DFT results

| Formula | Space group | System | Theory | Remark | Isotropic hyperfine interaction with the ²⁹Si nucleus [MHz] | Anisotropic HF interaction constant b for ²⁹Si (defined by A∥ = a + 2b) [MHz] |
|---|---|---|---|---|---|---|
| 4H-SiC | - | defect pair of C-site N and C-site P (N_C–P_C), 4H polytype, charge +1, spin 1/2, on the hexagonal site of C and the hexagonal site of C, about C1 symmetry, nucleus: Si with 3 C at 1.86 to 1.87 Å and 1 N at 1.88 Å, 3.14 Å from the atom with the most spin | DD-PBE0 on HSE06 geometries | sensitive to the k-mesh; rough, as it's sensitive to the k-mesh; the isotropic part lacks core polarization | -23.1 | -2.45 |
| diamond cubic Si | #227 | defect pair of a substitutional C dopant and a substitutional Zn dopant (C_Si–Zn_Si), charge -1, spin 1/2, about Cs symmetry, nucleus: Si with 4 Si at 2.35 to 2.36 Å, 3.88 Å from the atom with the most spin, mean of 2 alike | HSE06 hybrid DFT | the isotropic part lacks core polarization | -8.57 | -2.64 |
| beta-Si3N4 | #176 | defect pair of a Si antisite on the N site and a H interstitial defect (Si_N–H_i), charge -1, spin 1/2, on the N site with 3 Si at a mean 1.74 Å, about C1 symmetry, nucleus: Si with 4 N at 1.71 to 1.74 Å, 4.75 Å from the atom with the most spin | PBEsol on HSE06 geometries | this charge is never the stable one; the isotropic part lacks core polarization | -26.2 | -1.28 |
| alpha-quartz SiO2 | P3221 | As on Si's site next to As on Si's site, charge +1, spin 1/2, about C1 symmetry, nucleus: Si with 4 O at 1.61 to 1.64 Å, 3.19 Å from the atom with the most spin | DD-PBE0 on HSE06 geometries | this charge is never the stable one; the isotropic part lacks core polarization | -27.7 | -2.13 |
| Si2N2O | Cmc21 | C on N's site, charge 0, spin 1/2, about C1 symmetry, nucleus: Si with 1 O at 1.62 Å and 3 N at 1.71 to 1.73 Å, 4.42 Å from the atom with the most spin | HSE06 hybrid DFT | the isotropic part lacks core polarization | -5.30 | -0.57 |
| zinc-blende SiGe | F-43m | interstitial C, an ordered alloy, charge -1, spin 1/2, about Cs symmetry, nucleus: Si with 1 C at 1.78 Å and 3 Ge at 2.37 to 2.49 Å, 3.07 Å from the atom with the most spin | r2SCAN on HSE06 geometries | the isotropic part lacks core polarization | -72.9 | -1.23 |